Simulation summary

When Sr3Co2RhIr3Ge6 (space group F222) is calculated with PBEsol, the ΔEf is -0.61 eV per atom.